Computed values

| Compound | Space group | System | Method | Remark | Result |
|---|---|---|---|---|---|
| tetragonal Y3PdCu2(101) surface | P4/mmm | 9.8 Å film | HISS | - | theoretical band-gap energy 0.00 eV |
| Ru2Rh2NiAl5 | - | (110)-oriented film, about 8 Å thick | DFT (PBEsol) | - | electron work function 4.82 eV |
| cubic HfZrWIr | F-43m | - | DFT (PBEsol) | - | near-Fermi-level density of states (DOS, window half-width ≈ 0.4 eV) 0.798 states/eV per atom |
| tetragonal CoPtNi2Al2(110) surface | P4mm | 4.0 Å film | DFT (PBEsol) | - | surface energy γ 1.94 J/m2 |
| hexagonal K2HfH6 | P-62m | - | DFT (PBEsol) | - | elastic constant C33 124.3 GPa; elastic constant C44 19.07 GPa; Poisson's ratio (Hill) 0.240; isotropic aggregate VP 4.303 km s⁻¹; polycrystalline transverse sound velocity 2.517 km s⁻¹; Debye temperature from elastic constants 360.5 K |
| orthorhombic CoN2O2I | Pnma | neutral missing nitrogen atom (site 1 of 2), 48-atom cell | r2SCAN+rVV10 | - | total spin moment per cell 3 μB; largest atomic spin magnetic moment 1.992 μB |
| Ta8Cr | I4/mmm | (110) surface, 6.9 Å film | vdW-DF3-opt2 | doubtful: it includes the strain energy of another functional's geometry | surface energy γ 2.63 J/m2 |
| Ni6Zn2N | Fm-3m | - | PET-OMat-S (machine-learned potential) | - | isotropic aggregate VP 5.661 km s⁻¹; polycrystalline transverse sound velocity 2.917 km s⁻¹; Debye temperature from elastic constants 439.9 K |
| tetragonal Ta6VFe | I4/mmm | neutral missing iron atom, 32-atom cell | MS1 | - | near-Fermi-level density of states (DOS, window half-width ≈ 0.4 eV) 1.056 states/eV per atom |
| orthorhombic SnTeS4 | Pmn2_1 | nanosheet, 3 layers | HISS | doubtful | electron band mass 0.41 m0 |
| tetragonal BaPt4Al4(001) surface | I4/m | 9.2 Å film | BEEF-vdW | doubtful | near-Fermi-level density of states (DOS, window half-width ≈ 0.2 eV) 0.536 states/eV per atom |
| hexagonal CaPdNi3B | P6/mmm | - | HISS | - | near-Fermi-level density of states (DOS, window half-width ≈ 0.4 eV) 0.248 states/eV per atom |